Calculated properties

Q: What does RPBE give for a Zr3Ge(110) slab (P4_2/n) (remark: on (110), next to Zr)?
A: The dissociative chemisorption energy of H2 with fragments on neighbouring sites at the RPBE level is -1.14 eV.

Task: estimate the the study of a defect (r²SCAN+rVV10, against HSE06's band edges) result for the Sn_Ge defect in Ag2MgGeSe4 (I-4).
Answer: defect formation energy for a midgap Fermi level, minimized over the allowed atomic chemical potentials 0.15 eV